Calculated properties

| Crystal | System | Method | Remark | Result |
|---|---|---|---|---|
| water attack on cluster-modeled ZrO₂ (Zr(OH)₃-OZr(OH)₃) with Zr-O bond rupture in aqueous solution | microsolvated by 2 additional waters, hydrolysis in pure water | ωB97M-V/SMD//B3LYP-D4 | this method missed its lab check; rough, as its top isn't a saddle; the metal has fewer neighbors than in many solids, so may react far more easily than its film; the metal may hold too few waters; ωB97M-V's barriers on metals are below measured ones; forms with a further bridge, which can be much lower, were left out | gas-phase electronic energy component of the Gibbs free energy of activation at 25 °C 51.4 kJ/mol; ΔΔG‡_solv (continuum model, 25 °C) -3.4 kJ/mol; zero-point vibrational energy (ZPVE) contribution to the Gibbs energy of activation at 25 °C 0.8 kJ/mol; thermal enthalpy component of the free energy barrier at 25 °C -2.3 kJ/mol; -TΔS term in the Gibbs free energy barrier at 25 °C 4.2 kJ/mol |
| aqueous reaction of H₃PO₄ with Si(OH)₃–NHSiH₃ (a molecular model of silicon nitride) to cleave the Si–N linkage | 4 added explicit waters, c(etchant) = 1 mol/L, along the associative path | ωB97M-V/SMD//B3LYP-D4 | this method missed its lab check; ωB97M-V's Si-N barriers are far below those from measured etch rates | gas-phase electronic energy component of the Gibbs free energy of activation at 25 °C -49.9 kJ/mol; ΔΔG‡_solv (continuum model, 25 °C) 17.0 kJ/mol; zero-point vibrational energy (ZPVE) contribution to the Gibbs energy of activation at 25 °C 14.1 kJ/mol; thermal enthalpy component of the free energy barrier at 25 °C -1.9 kJ/mol; -TΔS term in the Gibbs free energy barrier at 25 °C 59.2 kJ/mol |
| aqueous cleavage of the Ga-O bond of Ga(OH)2(H2O)-OSn(OH)3 (a cluster model of an oxide of In, Ga, Zn or Sn, such as IGZO or ITO) by acid hydrolysis with H3O⁺ | extra explicit H2O: 3, etchant: 1 mol/L, reaction type: hydrolysis | ωB97M-V/SMD//B3LYP-D4 | this method missed its lab check; a structure keeps a stray imaginary mode; the metal has fewer neighbors than in many solids, so may react far more easily than its film; the metal may hold too few waters; ωB97M-V's barriers on metals are below measured ones; forms with a further bridge, which can be much lower, were left out | gas-phase electronic energy component of the Gibbs free energy of activation at 25 °C 92.5 kJ/mol; ΔΔG‡_solv (continuum model, 25 °C) -45.1 kJ/mol; zero-point vibrational energy (ZPVE) contribution to the Gibbs energy of activation at 25 °C -3.0 kJ/mol; thermal enthalpy component of the free energy barrier at 25 °C -0.5 kJ/mol; -TΔS term in the Gibbs free energy barrier at 25 °C 0.5 kJ/mol |
| silicon–hydrogen bond cleavage by the HF₂⁻ ion in water for silicon modeled as a Si(SiH₃)₃-H cluster | 6 added explicit waters, c(etchant) = 1 mol/L, along the associative path | ωB97M-V/SMD//B3LYP-D4 | this method missed its lab check | gas-phase electronic energy component of the Gibbs free energy of activation at 25 °C 80.2 kJ/mol; ΔΔG‡_solv (continuum model, 25 °C) -10.7 kJ/mol; zero-point vibrational energy (ZPVE) contribution to the Gibbs energy of activation at 25 °C -11.0 kJ/mol; thermal enthalpy component of the free energy barrier at 25 °C 6.7 kJ/mol; -TΔS term in the Gibbs free energy barrier at 25 °C 39.3 kJ/mol |
| tin-oxo resist model compound Sn(CH₃)₂(OH)-OSn(OH)₂CH₃ undergoing Sn–O cleavage by HCl in aqueous medium | microsolvated by 3 additional H2O, c(preassociated etchant) = 1 mol/L, entering ligand first adds to the metal center | ωB97M-V/SMD//B3LYP-D4 | this method missed its lab check; the vibrations don't confirm a saddle; a lower path may exist; the metal has fewer neighbors than in many solids, so may react far more easily than its film; the metal may hold too few waters; ωB97M-V's barriers on metals are below measured ones; forms with a further bridge, which can be much lower, were left out | gas-phase electronic energy component of the Gibbs free energy of activation at 25 °C 16.3 kJ/mol; ΔΔG‡_solv (continuum model, 25 °C) -0.3 kJ/mol; zero-point vibrational energy (ZPVE) contribution to the Gibbs energy of activation at 25 °C 3.7 kJ/mol; thermal enthalpy component of the free energy barrier at 25 °C -2.9 kJ/mol; -TΔS term in the Gibbs free energy barrier at 25 °C 5.7 kJ/mol |
| the aqueous cleavage of the Si-N bond of Si(OSiH3)3-NHSiH3 (a cluster model of silicon oxynitride) by HO2⁻ (keeping its O-O bond) | 3 further explicit waters, etchant at 1 mol/L, associative path | ωB97M-V/SMD//B3LYP-D4 | this method missed its lab check; ωB97M-V's Si-N barriers are far below those from measured etch rates | gas-phase electronic energy component of the Gibbs free energy of activation at 25 °C -109.9 kJ/mol; ΔΔG‡_solv (continuum model, 25 °C) 60.9 kJ/mol; zero-point vibrational energy (ZPVE) contribution to the Gibbs energy of activation at 25 °C 16.1 kJ/mol; thermal enthalpy component of the free energy barrier at 25 °C -3.8 kJ/mol; -TΔS term in the Gibbs free energy barrier at 25 °C 66.2 kJ/mol |
| Ge(OH)₃-OSiH₃ + HF₂⁻ reaction (aqueous, Ge-O cleavage, SiGe oxide cluster model) | 6 added explicit waters, c(etchant) = 1 mol/L, along the associative path | ωB97M-V/SMD//B3LYP-D4 | this method missed its lab check | gas-phase electronic energy component of the Gibbs free energy of activation at 25 °C -64.8 kJ/mol; ΔΔG‡_solv (continuum model, 25 °C) 36.4 kJ/mol; zero-point vibrational energy (ZPVE) contribution to the Gibbs energy of activation at 25 °C 10.5 kJ/mol; thermal enthalpy component of the free energy barrier at 25 °C -0.4 kJ/mol; -TΔS term in the Gibbs free energy barrier at 25 °C 57.5 kJ/mol |
| Ge–Si bond cleavage in GeH₃-SiH₃ (SiGe cluster model) by HF₂⁻ and NH₄⁺ in aqueous solution | direct mechanism with no adduct intermediate, 3 additional explicit waters, preformed etchant complex at 1 mol/L | ωB97M-V/SMD//B3LYP-D4 | this method missed its lab check; ωB97M-V's barriers for Ge and SiGe are far above those from measured etch rates | gas-phase electronic energy component of the Gibbs free energy of activation at 25 °C 134.1 kJ/mol; ΔΔG‡_solv (continuum model, 25 °C) -11.6 kJ/mol; zero-point vibrational energy (ZPVE) contribution to the Gibbs energy of activation at 25 °C -5.1 kJ/mol; thermal enthalpy component of the free energy barrier at 25 °C 3.7 kJ/mol; -TΔS term in the Gibbs free energy barrier at 25 °C 40.3 kJ/mol |
| aqueous silicon–silicon bond oxidation in the Si(OH)₃–SiF₃ cluster model of Si with peracetic acid as the oxidizer | stepwise oxidative pathway, 1 M etchant, 3 added explicit waters | ωB97M-V/SMD//B3LYP-D4 | this method missed its lab check | gas-phase electronic energy component of the Gibbs free energy of activation at 25 °C 0.8 kJ/mol; ΔΔG‡_solv (continuum model, 25 °C) -31.6 kJ/mol; zero-point vibrational energy (ZPVE) contribution to the Gibbs energy of activation at 25 °C 4.3 kJ/mol; thermal enthalpy component of the free energy barrier at 25 °C -1.9 kJ/mol; -TΔS term in the Gibbs free energy barrier at 25 °C 60.0 kJ/mol |
| the aqueous cleavage of the Si-O bond of Si(OH)3-OAl(OH)3⁻ (a cluster model of a silicate of Al) by HF with H3O⁺ | 3 further explicit waters, etchant at 1 mol/L, its parts already together, associative path | ωB97M-V/SMD//B3LYP-D4 | this method missed its lab check; the metal has fewer neighbors than in many solids, so may react far more easily than its film; the metal may hold too few waters; forms with a further bridge, which can be much lower, were left out | gas-phase electronic energy component of the Gibbs free energy of activation at 25 °C 85.6 kJ/mol; zero-point vibrational energy (ZPVE) contribution to the Gibbs energy of activation at 25 °C -14.6 kJ/mol; thermal enthalpy component of the free energy barrier at 25 °C 0.7 kJ/mol; -TΔS term in the Gibbs free energy barrier at 25 °C -4.4 kJ/mol |
| aqueous Si–N hydrolysis of the SiF₃-N(SiH₃)₂ cluster model of SiN_x with water as the attacking species | pure water, 2 explicit water molecules added, via the associative pathway | ωB97M-V/SMD//B3LYP-D4 | this method missed its lab check; ωB97M-V's Si-N barriers are far below those from measured etch rates | gas-phase electronic energy component of the Gibbs free energy of activation at 25 °C -8.7 kJ/mol; ΔΔG‡_solv (continuum model, 25 °C) -13.0 kJ/mol; zero-point vibrational energy (ZPVE) contribution to the Gibbs energy of activation at 25 °C 11.4 kJ/mol; thermal enthalpy component of the free energy barrier at 25 °C -5.0 kJ/mol; -TΔS term in the Gibbs free energy barrier at 25 °C 56.2 kJ/mol |